Calculations on the (10-10) surface of K2GeF6 [P-3m1] (4.9 Å film) with HSE06@PBE yield an EA of 0.89 eV.